Calculated properties

crystal & symmetry & system & theory & mean O 1s BE (HSE06 with a core hole) [eV] \\
\hline
Na2CeO3 & C2/c & - & HSE06, with a core hole and no reference & 525.77 \\
Mg4VO5 & C2/m & element: O & HSE06, with a core hole and no reference & 529.80 \\